{"compound": "clean a-HfO2 slab", "system": "Cl atom (bonded to Hf of the surface) of reacted HfCl4 (split into Cl3Hf (on Hf and O) and Cl (on Hf)), coverage 0.84 per nm²", "method": "PBEsol ΔSCF on r²SCAN+rVV10 geometries", "remark": "its lab check passed, but had no case like this; one small patch, and a learned potential made the glass; other products may be lower", "Cl 2p3/2 core ionization energy (relative to the vacuum level of the surface with no adsorbate, calibrated using one experimental peak) [eV]": 203.18}